[r2SCAN+SOC] MgZr4N5 in Immm, No. 71, +1.5% equibiaxial strain in (001): cell volume per atom = 12.0 A^3/atom
[r2SCAN] TaW2 in P6_3/mmc, No. 194: cell volume per atom = 17.3 A^3/atom
[r2SCAN] In3Al2Sb2As3 in Imm2, No. 44, +1% equibiaxial strain in (010): cell volume per atom = 29.0 A^3/atom
[SevenNet-0 (machine-learned potential)] Mn3PbGe2 in P6/mmm: cell volume per atom = 17.1 A^3/atom
[HSE06] Cs4Au2BiP in Amm2, No. 38: cell volume per atom = 40.7 A^3/atom
[OFR2] zinc blende Si0.5Ge0.5 in F-43m, No. 216, -1% [001] uniaxial strain: cell volume per atom = 21.0 A^3/atom
[PBEsol] ZrMoWO8 in Cm, No. 8: cell volume per atom = 16.5 A^3/atom
[AM05] SrAg4 in I4/mmm, No. 139, -1.6% equibiaxial strain in (100): cell volume per atom = 22.6 A^3/atom
[PBEsol] WRu4Ag3 in I4/mmm: cell volume per atom = 14.8 A^3/atom
[MACE-MPA-0 (machine-learned potential)] V7Cu in I4/mmm, No. 139: cell volume per atom = 13.1 A^3/atom
[PBEsol] Ba2Cu6In in P-3m1: cell volume per atom = 19.5 A^3/atom
[PBEsol] Nb6MoRu in I4/mmm, No. 139: cell volume per atom = 16.6 A^3/atom
[r2SCAN+rVV10] Mn5Ru in P-62m: cell volume per atom = 10.9 A^3/atom
[MACE-MPA-0 (machine-learned potential)] RuSi2 in P4/mmm, No. 123: cell volume per atom = 14.2 A^3/atom
[PBEsol] CrRh4 in I4/m, No. 87, -3% equibiaxial strain in (001): cell volume per atom = 12.8 A^3/atom
[PET-OMat-S+D3(BJ) (machine-learned potential)] CsVN2 in Fd-3m, No. 227, +0.5% [110] uniaxial strain: cell volume per atom = 18.2 A^3/atom